Calculated properties

HSE06 + spin-orbit coupling predicts that Ag₆TeO₆ [R3̄] has an undoped electrical conductivity over relaxation time at 900 K of 0.0087 ×10¹⁸ per Ω m s.
HSE06 + spin-orbit coupling gives n-type conduction in Sr₅Ca₃Si₄ [Pm] a thermopower S with 1e+18 carriers/cm³ at 600 K of -449 μV/K, a thermopower S with 1e+19 carriers/cm³ at 600 K of -257 μV/K, a thermopower S with 1e+20 carriers/cm³ at 600 K of -109 μV/K and a thermopower S with 1e+21 carriers/cm³ at 600 K of -66 μV/K.